{"formula": "β-AgMgSb (100)", "sg": "P4/nmm", "case": "11.1-Å-thick slab", "xc": "PBE+D3", "remark": "doubtful: it includes the strain energy of another functional's geometry", "surface energy σ [J/m²]": 0.74}
{"formula": "WMo3N2 (100)", "sg": "Imm2", "case": "6.3-Å-thick slab", "xc": "r²SCAN+rVV10", "remark": "doubtful: it includes the strain energy of another functional's geometry", "surface energy σ [J/m²]": 2.54}
{"formula": "ScAl5N6 (010)", "sg": "C2/m", "case": "8.8-Å-thick slab", "xc": "rev-vdW-DF2", "remark": "doubtful: it includes the strain energy of another functional's geometry", "surface energy σ [J/m²]": 3.59}
{"formula": "MoNi4 (110)", "sg": "I4/m", "case": "8.1-Å-thick slab", "xc": "WC", "remark": "doubtful: it includes the strain energy of another functional's geometry", "surface energy σ [J/m²]": 2.85}
{"formula": "bcc Fe", "sg": "Im-3m", "case": "(001) surface, 4.3 Å film", "xc": "EAM (force field)", "surface energy σ [J/m²]": 1.79, "observed": "Fe (bcc, Im-3m): mean surface energy 2.1 J/m²"}
{"formula": "monoclinic Nb6C5 (110)", "case": "4.5-Å-thick slab", "xc": "PET-OMAD-S (machine-learned potential)", "surface energy σ [J/m²]": 2.85}
{"formula": "CuPt-ordered Ga2PAs (11-20)", "sg": "R3m", "case": "4.0-Å-thick slab", "xc": "PET-OMAD-S (machine-learned potential)", "surface energy σ [J/m²]": 0.62}
{"formula": "InGaSb2 (11-20)", "sg": "P3m1", "case": "9.1-Å-thick slab", "xc": "PBEsol+D3", "remark": "doubtful: it includes the strain energy of another functional's geometry", "surface energy σ [J/m²]": 0.52}
{"formula": "TaTiB2 (10-10)", "sg": "R-3m", "case": "3.7-Å-thick slab", "xc": "DFT (PBE)", "surface energy σ [J/m²]": 2.93}
{"formula": "Ba2N", "sg": "R-3m", "case": "(11-20) surface, 8.1 Å film", "xc": "r²SCAN+D3(BJ)+SOC", "remark": "doubtful: it includes the strain energy of another functional's geometry", "surface energy σ [J/m²]": 0.32}
{"formula": "L12 FeNi3 (111)", "case": "4.0-Å-thick slab", "xc": "SevenNet-0 (machine-learned potential)", "surface energy σ [J/m²]": 1.84}
{"formula": "Ti2CN", "sg": "R-3m", "case": "(11-20) surface, 4.5 Å film", "xc": "DFT (PBEsol)", "remark": "doubtful: it includes the strain energy of another functional's geometry", "surface energy σ [J/m²]": 3.78}